Computed values

RhLaPF (#129), neutral La$_{Rh}$ center, supercell size: 32 atoms; r²SCAN+D3(BJ)-ATM+SOC; D(E) averaged from about 0.4 eV below to about 0.4 eV above E$_{F}$: 0.429 states/eV per atom
Fe$_{2}$NbZrP$_{2}$ (#31); mBEEF; D(E) averaged from about 0.4 eV below to about 0.4 eV above E$_{F}$: 0.573 states/eV per atom; enthalpy of mixing ΔH$_{mix}$ from the Pnma end members ZrFeP and NbFeP: 8.423 meV/atom
RhSrNaF₆ (P312), La incorporated on the Sr sublattice, 16.7% La; DFT (r2SCAN); net μ$_{spin}$ per cell: 1 μB; highest spin moment of any atom: 0.131 μB
Al$_{3}$CoMg$_{2}$ (#194), neutral V$_{Mg}$ center, 36-atom supercell, referenced to the pure elements; r²SCAN+rVV10; defect formation enthalpy ΔH$_{f}$: 1.86 eV
AlGaZr (#62), neutral Zr$_{i}$ center, supercell size: 24 atoms; DFT (PBEsol); D(E) averaged from about 0.4 eV below to about 0.4 eV above E$_{F}$: 0.449 states/eV per atom
AlMo$_{2}$ (#164), (10-11) surface plane, d$_{slab}$ = 11.0 Å; DFT (PBEsol); calculated electronic band gap: 0.00 eV
RbF$_{2}$ (#139); HSE03; D(E) averaged from about 0.4 eV below to about 0.4 eV above E$_{F}$: 0.862 states/eV per atom
pilsenite (Bi$_{4}$Te$_{3}$), Cd$_{Bi}$ center (3-fold site), 1-in-16 replacement; DFT (LDA) (remark: doubtful: it includes the strain energy of another functional's geometry); substitution energy: 1.10 eV
Cr$_{9}$Ta$_{4}$ (#166); DFT (r2SCAN); cell length a: 4.785 Å; c-axis lattice parameter: 26.60 Å
MnNiF6 (R-3); DFT (PBEsol); volume: 11.5 Å3/atom
Tl$_{5}$ScS$_{4}$ (#12), 2D slab, 1-layer; HSE06+BSE; E$_{b}$^exc of the direct-exciton ground state: 0.532 eV
Cu$_{3}$Ti (#194), Zn$_{Cu}$ center, 1-in-18 replacement; r²SCAN+rVV10; substitution energy: -0.33 eV
VTa$_{2}$O$_{6}$ (#8); BEEF-vdW; highest spin moment of any atom: 2.345 μB
high-temperature BaSiO$_{3}$, vanadium at the Si position, 1-in-8 replacement; DFT (PBEsol) (remark: doubtful); calculated widest band gap in the vicinity of the Fermi level: 2.717 eV
La2Se3 (P21/m), (100) surface, 8.2 Å film; hybrid DFT (HSE06); E$_{vac}$ − E$_{VBM}$: 5.69 eV
La$_{3}$GeS$_{2}$ (#164), (11-20) surface plane, d$_{slab}$ = 6.4 Å; DFT (r2SCAN); average nearest-neighbour interatomic distance: 2.929 Å; height difference between the highest and lowest nuclei in the film: 4.569 Å; min. internuclear distance: 2.863 Å
Cd$_{4}$Pt$_{4}$La$_{3}$ (#71); DFT (PBEsol); D(E) averaged from about 0.4 eV below to about 0.4 eV above E$_{F}$: 0.544 states/eV per atom
Ti$_{3}$O$_{4}$ (#69); r²SCAN+rVV10; R(589 nm): 80.86 %; refractive index at 589 nm: 0.612; imaginary part of the refractive index at 589 nm: 3.191; refractive index at 193 nm: 2.175; imaginary part of the refractive index at 193 nm: 0.522
Rb$_{5}$H$_{3}$Cl$_{2}$ (#12), (100) surface plane, d$_{slab}$ = 18.7 Å; HSE03; calculated E$_{g}$ (direct): 2.790 eV
Pb2CdSe2Te (Immm), neutral Te-on-Se antisite, 30-atom cell, from the pure elements; hybrid DFT (HSE06) (remark: doubtful: it includes the strain energy of another functional's geometry); defect formation enthalpy ΔH$_{f}$: 0.33 eV
CaMoO4 (P4/nbm); DFT (PBEsol); single-crystal elastic constant C44: 28.59 GPa; Poisson's ratio ν$_{H}$ in the Hill approximation: 0.328; isotropic aggregate V$_{P}$: 5.342 km/s; polycrystalline shear wave velocity: 2.701 km/s; Debye temperature (elastic): 388.0 K; vs experimental value: CaMoO4 (I41/a): longitudinal speed of sound = 5.634 km/s (293 K, Hill average from single-crystal elastic constants), transverse speed of sound = 3.06 km/s (293 K, Hill average from single-crystal elastic constants), Debye temperature = 432.8 K (298 K, from elastic constants, Hill average from single-crystal elastic constants, ultrasonic pulse); CaMoO4 (tetragonal, I41/a): Poisson's ratio = 0.286 (single crystal, 298 K, Hill average of single-crystal constants, adiabatic, ultrasonic pulse)
TiRb$_{2}$Br$_{4}$I$_{2}$ (#12), (010) surface plane, d$_{slab}$ = 3.7 Å; DFT (PBEsol); CBM depth below vacuum: 4.70 eV
B2 FeCo, Ti$_{Co}$ center, 1-in-16 replacement; DFT (r2SCAN) (remark: doubtful); substitution energy: 0.31 eV
scheelite-type VLuO$_{4}$; HISS; calculated widest band gap in the vicinity of the Fermi level: 4.899 eV; calculated energy separation between the highest filled and lowest empty states: 4.899 eV; vs experimental value: VLuO4 (I41/amd): band gap = 3.8 eV (single crystal)